transition-state theory on r2SCAN+rVV10 gives the reaction SiCl2* → SiCl* + Cl* (decomposition of an adsorbed fragment; the group's Cl moves to a surface Ge atom that is bonded to its site) bridging neighbouring atoms of two dimers in one row (Si and Si) on otherwise clean Si0.5Ge0.5(001)-(2×1) coherently strained to Si (−2.0% strain) (2.36 nm² supercell) (remark: this method missed its lab check on barriers; one random arrangement of the alloy; the reference surface relaxed to a lower form) a log10 of the rate constant of crossing the barrier in s⁻¹ (400 °C) of 7.3, a log10 of the rate constant of crossing the barrier in s⁻¹ (600 °C) of 8.5, a log10 of the rate constant of crossing the barrier in s⁻¹ (800 °C) of 9.3 and a log10 of the rate constant of crossing the barrier in s⁻¹ (1000 °C) of 9.8.
DFT (r2SCAN) predicts that a Zn atom (bonded to 4 O at 1.97 to 2.03 Å) in amorphous In-Zn mixed oxide with a molar In-to-Zn ratio of 1:3 (quenched, defect-free, sample ID 1) (remark: such values missed their lab check; a learned potential made the glass; the sign means little, as η is near 1) has a quadrupole coupling C_Q of ⁶⁷Zn of 15.2 MHz and a field-gradient asymmetry η of 0.92.
optB88-vdW//rev-vdW-DF2 predicts that the reaction MoOCl4(g) + 4 SiHCl3(g) + 3 H2(g) → MoSi2(s) + SiCl4(g) + SiCl3OH(g) + 9 HCl(g) (remark: this method missed its lab check, putting depositions too far uphill) has an electronic reaction energy of 3.11 eV, a reaction free energy with each gas at 1 bar (200 °C) of 1.28 eV, a reaction free energy with each gas at 1 bar (300 °C) of 0.89 eV and a reaction free energy with each gas at 1 bar (400 °C) of 0.50 eV.
rev-vdW-DF2 gives the reaction Al(acac)(CH3)* → Al(acac)* + CH3* on Al/Co-terminated CoAl(110) (acac: acetylacetonate) (remark: this method puts whole depositions too far uphill; the program warned about an electronic state) a reaction energy (each species adsorbed separately) of 0.13 eV.
LAK with a full core hole on r2SCAN geometries gives an O atom (neighbours Ga at 1.84 Å (which has 5 O), In at 2.10 Å (5 O), In at 2.15 Å (6 O)) in amorphous InGaZnO4 of low density (5.53 g/cm³) (defect-free, quenched sample 2, 1 eV broadening, energy scale calibrated to ZnO's measured peak) (remark: not checked against measurements; a learned potential made the glass) a peak cross-section of the O K-edge absorption (1st of 5 peaks) of 0.76 Mb, a peak cross-section of the O K-edge absorption (2nd of 5 peaks) of 0.87 Mb, a peak cross-section of the O K-edge absorption (3rd of 5 peaks) of 0.72 Mb, a peak cross-section of the O K-edge absorption (4th of 5 peaks) of 0.43 Mb and a peak cross-section of the O K-edge absorption (5th of 5 peaks) of 0.42 Mb.
scalar-relativistic r2SCAN gives an isolated pair of neutral Kr and Os atoms (lowest electronic state found) an energy of the next electron configuration found above the lowest (2.6 Å apart) of 0.19 eV, an energy of the next electron configuration found above the lowest (2.8 Å apart) of 0.19 eV, an energy of the next electron configuration found above the lowest (3 Å apart) of 0.19 eV and an energy of the next electron configuration found above the lowest (3.25 Å apart) of 0.13 eV.
rev-vdW-DF2 predicts that the elementary step *C2H5 → *CH3CH + *H over Sc/Si-terminated ScSi(010) (lattice parameters ordered c < a < b) (remark: not checked against measurements) has a reaction energy (each species adsorbed separately) of 0.90 eV.
DFT (r2SCAN) predicts that F_O in amorphous In-Ga-Zn-O (In:Ga:Zn = 3:1:1) (O position with first-shell Zn at 1.91, 1.94 Å and In at 2.10 Å in the undefected host, EF at the CB minimum, (1/2)F2 and (1/2)O2 as energy references) (remark: a learned potential made the glass; not checked against measurements; one site in one model; may include the glass's own relaxation) has a formation energy (charge +1) of -1.55 eV.